DFT results

At the MACE-MPA-0 (machine-learned potential) level, YInSc2Ga2N6 (space group C2) shows a mean atomic volume of 11.7 Å³ per atom.
At the HSE06@PBE level, a two-dimensional crystal of indium monotelluride (space group P6_3/mmc) (1-layer) shows a valence band maximum below the vacuum level of 5.80 eV.
According to DFT (PBEsol), a (001)-oriented surface of orthorhombic nickel germanide (space group Pnma) (11.5-Å-thick slab) has a density of electronic states g(E) within roughly 0.2 eV on either side of the Fermi level of 0.456 states/eV per atom.
At the PBE+D3(BJ) level, the neutral In vacancy in ordered In0.5Al0.5As0.5Sb0.5 (space group R3m) (28-atom cell, μi = μi(pure element)) (remark: doubtful: it includes the strain energy of another functional's geometry) shows a defect formation energy of 3.43 eV.
At the DFT (PBE) level, a two-dimensional crystal of Zr2PtSe2S4 shows a me* of 0.66 m_0.
At the vdW-DF level, ZnSnTe2 (space group P4/mmm) (remark: doubtful) shows a density of electronic states g(E) within roughly 0.4 eV on either side of the Fermi level of 0.273 states/eV per atom.
According to AM05, neutral antisite Mo on the Hf sublattice in ordered Hf0.5Zr0.5Mo2 (space group F-43m) (24-atom supercell) has a density of electronic states g(E) within roughly 0.4 eV on either side of the Fermi level of 0.679 states/eV per atom.
According to DFT (PBEsol), SnGe (space group R-3m) (remark: doubtful: it includes the strain energy of another functional's geometry) has an E_form of 0.03 eV/atom.
According to PBE0@PBE, ordered Mg0.2Zn0.8S0.8Se0.2 (space group Cm) has a calculated maximum gap around the Fermi energy of 3.546 eV and a calculated E_LUMO − E_HOMO of 3.546 eV.
At the DFT (PBEsol) level, a (11-20)-oriented surface of SnSi2Ge3 (space group P3m1) (H-passivated thin film, t = 4.0 Å) shows an electron affinity χ of 3.00 eV.
According to DFT (LDA), a (001)-oriented surface of rutile germanium dioxide (space group P4_2/mnm) (7.2-Å-thick slab) has a surface formation energy of 2.64 J m⁻².
According to PBEsol+SOC, a Cd atom occupying an Ag lattice site (next to 9 Ag and 3 Sn) in Ag2AuSn (space group P3m1) (doped with 25% cadmium) has a density of electronic states g(E) within roughly 0.4 eV on either side of the Fermi level of 0.331 states/eV per atom.